Calculated properties

We ran PBEsol+DMFT on a neutral Sb-on-In antisite in MnAu7In2Sb2 (I4/mmm) (24-atom cell) (remark: not the ground state) and found that its largest screened d-shell local moment in the paramagnetic phase is 4.042 μB and its largest instantaneous d-shell magnetic moment is 4.112 μB.
We ran GGA-PBEsol on a slab model of the (111) surface of Hf2Co6B (around 9 Å in thickness, indices relative to the ordered structure's axes, outermost Co exchanged for Fe) and found that its WF is 4.94 eV.
We ran PET-OMat-S (machine-learned potential) on a substitutional zinc impurity at the magnesium site in SrCa3Mg (Pm-3m) (1 in every 6 substituted) and found that its ΔE_sub is -0.14 eV.
We ran r²SCAN on the neutral manganese vacancy in Mn2AgSnSe4 (I-42m) (32-atom simulation cell) and found that its D(E) averaged from about 0.4 eV below to about 0.4 eV above E_F is 0.277 states/eV per atom, its spin polarisation of the electronic states near the Fermi level is -20.16 %, its total spin moment per cell is 3.256 μB and its maximum local spin moment is 4.286 μB.
When Sr2MnS2F2 (P-4m2) is calculated with r²SCAN, the unit-cell parameter a is 3.923 Å and the lattice constant c is 8.891 Å.
When an ultrathin sheet of Mg2MnCl6 (C2/m) (1-layer-thick film) is calculated with r²SCAN+rVV10, the average nearest-neighbor distance ⟨d_NN⟩ is 2.504 Å, the z_max − z_min of the atomic positions is 2.776 Å, the unit-cell parameter a is 3.635 Å and the b-axis lattice constant is 18.89 Å.
When the (11-20) surface plane of CdZn4S2Te3 (R3m) (thickness t = 8.3 Å) is calculated with HISS+SOC, the VBM depth below vacuum is 6.14 eV.
We ran MACE-MPA-0 (machine-learned potential) on Ni6GaAl5 (Cmmm) and found that its formation enthalpy is -0.61 eV/atom.
When the (1 0 0) surface plane of beta-potassium borohydride (thickness t = 11.6 Å) is calculated with LDA, the VBM depth below vacuum is 6.58 eV.
We ran r²SCAN on the (11-20) surface of Ti4C2GeSn (P-6m2) (4.7 Å film) and found that its surface energy is 2.23 J/m².
We ran rSCAN on the (100) surface of marcasite FeS2 (Pnnm) (4.4 Å film) (remark: doubtful) and found that its WF is 4.83 eV.
When Ni9Ga3BC2 (P-3m1) is calculated with r²SCAN, the D_calc is 8.053 g/cm^3, the average nearest-neighbor distance ⟨d_NN⟩ is 2.022 Å, the unit-cell parameter a is 5.307 Å, the lattice constant c is 6.528 Å, the C–neighbour distance averaged over the 6 closest atoms is 1.863 Å and the B–neighbour distance averaged over the 6 closest atoms is 1.912 Å.
When Cd substituting for In in InGaSe2 (Pmma) (1 in 8) is calculated with r²SCAN+D3(BJ), the ΔE_sub is 0.86 eV.
We ran r²SCAN on KRbGeI4 (Cmcm) (remark: doubtful: the cell and its end members may not have kept one structure) and found that its E_mix (ref. Rb2GeI4 and K2GeI4, both I4/mmm) is 0.878 meV per atom.
We ran HSE on the (11-20) surface of Cu2SnP2 (P-3m1) (7.6 Å film) and found that its calculated band-gap energy is 0.00 eV.
When a substitutional vanadium impurity at the tantalum site (site 2 of 2) in Ta2NbWS8 (P3m1) (1 in every 6 substituted) is calculated with MACE-MPA-0 (machine-learned potential) (remark: doubtful: it includes the strain energy of another functional's geometry), the ΔE_sub is 0.61 eV.
We ran PET-MAD-S 1.6 (machine-learned potential) on CsAuH3 (I4/mmm) (remark: without LO-TO splitting) and found that its highest phonon wavenumber at q = 0 (without LO–TO splitting) is 2058 1/cm.
We ran PBEsol+D3 on the neutral indium vacancy in InGa3N2As2 (P3m1) (32-atom simulation cell) (remark: doubtful: the moment doesn't fit the electron count, so bands are partly filled on this k-mesh) and found that its calculated electronic gap between occupied and empty levels is 0.000 eV.
We ran GGA-PBEsol on the neutral nickel vacancy in IrRhNiAl3 (P3m1) (36-atom simulation cell) and found that its D(E) averaged from about 0.4 eV below to about 0.4 eV above E_F is 0.438 states/eV per atom.
When a substitutional nitrogen impurity at the sulfur site in Pd3AgS4 (P42/m) (1 in every 16 substituted) is calculated with r²SCAN+D3(BJ)+SOC (remark: doubtful: it includes the strain energy of another functional's geometry), the ΔE_sub is 3.27 eV.
We ran HSE on the (10-10) surface of Ta2Mo (P-3m1) (11.9 Å film) (remark: doubtful: it includes the strain energy of another functional's geometry) and found that its surface energy is 3.00 J/m².
When the (1 1 0) surface plane of V3GaC (Cmcm) (thickness t = 8.5 Å) is calculated with HSE12, the WF is 3.53 eV.
We ran GGA-PBEsol on the neutral vanadium vacancy in Na2NiVF7 (Imma) (44 atoms per supercell, pure elements as reference) (remark: not the ground state; doubtful: two programs disagree under PBEsol) and found that its formation energy is 5.73 eV.
When BaSr2Pd2 (Cmc21) is calculated with GGA-PBEsol, the D(E) averaged from about 0.2 eV below to about 0.2 eV above E_F is 0.473 states/eV per atom, the G_H is 11.39 GPa, the isotropic Young's modulus in the Voigt–Reuss–Hill (VRH) scheme is 29.76 GPa, the Poisson's ratio (Voigt–Reuss–Hill average) is 0.306, the isotropic aggregate V_P is 2.767 km s⁻¹ and the shear sound speed (polycrystalline) is 1.462 km s⁻¹.